First-principles data

SiH2SiH2 on Si-terminated Mo3Si(110) | RPBE//rev-vdW-DF2 (remark: the same calculation in rev-vdW-DF2 missed its lab check) | formation energy (against SiH4(g) and H2(g)): -1.08 eV
N2O adsorbed on bare TiN(100), coverage 0.86 per nm², intact | r²SCAN+rVV10 (remark: at best metastable, as a reacted form is lower in r2SCAN+rVV10) | net Bader charge on the adsorbate: -1.05 e | work function change on adsorption: 1.03 eV
adsorbed SiHI3 on Si-terminated tetragonal MoSi2(112) | r²SCAN+rVV10//rev-vdW-DF2 (remark: the same calculation in rev-vdW-DF2 missed its lab check; a pose with a barely broken bond is lower; some starts fell apart, so it may be short-lived) | adsorption energy (negative if bound): -0.77 eV | formation energy (against HI(g), SiH4(g) and H2(g)): -2.88 eV
AlCl3 on OH/H-terminated Si(100)-(2×1), one of each per dimer, with the OH groups all on one side of the dimer row, coverage 0.85 per nm², intact | HSE06-D3//r²SCAN+rVV10 (remark: not checked against measurements; counts from the monomer, though the vapour can be largely dimers) | adsorption energy (negative if bound): -2.07 eV
Ga-Gd co-doped wurtzite AlN with 8.33% Ga and 8.33% Gd on the cation sites, stress-free, one quasi-random Al40Ga4Gd4N48 cell | r²SCAN+rVV10 | volume per cation site: 22.04 Å³ | c/a ratio: 1.598 | mean internal parameter u: 0.3823
zinc-blende aluminum arsenide, zirconium atom occupying an aluminum lattice site (Zr(Al)), charge +1 | r²SCAN | distance from Zr to As (the 4 nearest As): 2.59 Å | stretching force constant between Zr and As (the 4 nearest As): 8.2 eV/Å²
amorphous In-Ga-Zn oxide (In:Ga:Zn = 4:2:3), O atom (bonded to 2 In and 1 Zn; 3.15 Å from the defect) at an O vacancy holding two H (charge 0; as two H on metals; the missing O was bonded to 4 In; nearest metals In at 2.1 Å, In at 2.2 Å, In at 2.6 Å, In at 2.6 Å and In at 3.3 Å) | r²SCAN (remark: such values missed their lab check; a learned potential made the glass) | quadrupole coupling C_Q of ¹⁷O: 4.79 MHz | field-gradient asymmetry η: 0.69
alpha-arsenic telluride, zirconium atom occupying an arsenic lattice site (Zr(As)), on the 4i site with 6 Te neighbours at a mean 2.87 Å | HSE (remark: a charge may not be stable; a further charge may be stable; this method missed its lab check) | highest stable charge: 1 e | lowest stable charge: -3 e
wurtzite AlN with 2.08% Zn on the cation sublattice and 2.08% O on the anion sublattice, stress-free, one quasi-random Al47ZnN47O cell | r²SCAN (remark: the same calculation in r2SCAN+rVV10 missed its lab check) | electromechanical coupling kt²: 6.4 %
gaseous W(CO)4(NH3), name: amminetetracarbonyltungsten | ωB97X-D3(BJ) | shortest W-C distance (center to ligand): 1.933 Å | longest W-C distance (center to ligand): 2.043 Å | W-N distance: 2.317 Å | smallest C-W-C angle: 87 degrees | largest C-W-C angle: 171 degrees | smallest C-W-N angle: 94 degrees
gas-phase ion-pair formation e⁻ + CH3CO → CH2=C=O⁺ + H⁻ + e⁻, parent molecule: acetyl radical | r²SCAN-D4//ωB97X-D3(BJ) (remark: not checked against measurements) | thermochemical threshold energy at 0 K: 10.56 eV
α-cristobalite SiO2(101) (4.9 single silanols/nm²), ordered monolayer of the aminosilane C22H49NSi (O-H* + R-SiMe2(NMe2) → O-SiMe2R* + HNMe2, R = octadecyl), 2.45 molecules per nm², 2 per cell | optB88-vdW on rev-vdW-DF2 geometries (remark: not checked against measurements) | reaction energy per molecule (from the uncoated surface and the gas, negative if favourable): -2.78 eV
Hf_Si in NiSi2(111) (Si termination, depth 1.4 Å) | r²SCAN+rVV10 on rescaled rev-vdW-DF2 geometries (remark: the same calculation in rev-vdW-DF2 missed its lab check on pure metals) | substitution energy (Hf taken from solid Hf, Si returned to solid Si): 0.83 eV | segregation energy (from the like site 4.6 Å deep, negative if this site is favored): 0.56 eV
adsorbed AlCl3 on Al-terminated θ-CuAl2(001) | rev-vdW-DF2 (remark: this method missed its lab check) | adsorption energy (negative if bound): -1.83 eV | formation energy (against Al(s), HCl(g) and H2(g)): -4.83 eV
clean (0001) surface of β-Si3N4, Si atom (bonded to 3 C and Cl) of intact adsorbed SiMe3Cl, coverage 0.67 per nm² | r²SCAN ΔSCF on r²SCAN+rVV10 geometries (remark: its lab check passed, but had no case like this; the surface is metastable, as it has a lower form; at best metastable, as a reacted form is lower) | core-level Si 2p3/2 binding energy (from the vacuum level of the adsorbate-free surface, calibrated to one measured line): 107.52 eV | core-level Si 2p3/2 binding-energy shift (relative to the substrate's own line): 0.71 eV | initial-state part of the Si 2p3/2 shift (relative to the substrate's own line): 0.46 eV | final-state (screening) part of the Si 2p3/2 shift (relative to the substrate's own line): 0.25 eV
glassy In2O3, O atom (bonded to 3 In at 2.01 to 2.09 Å), defect-free, quenched sample 3 | LAK on r²SCAN geometries (remark: such values missed their lab check; a learned potential made the glass) | quadrupole coupling C_Q of ¹⁷O: 4.46 MHz